Simulation summary

Task: estimate the DFT (r2SCAN) result for LaPtP (No. 109).
Answer: mean Bader basin volume (La) 20.5 Å³, mean Bader basin volume (Pt) 23.4 Å³ and mean Bader basin volume (P) 19.8 Å³